Simulation summary

the step in which adsorbed CHCHCCHCHO and adsorbed O react to give adsorbed CCHCCHCHO and adsorbed OH on Ru(0001) was studied in r2SCAN+rVV10//rev-vdW-DF2 (remark: not checked against measurements), where its reaction energy with each species adsorbed separately equals 0.52 eV.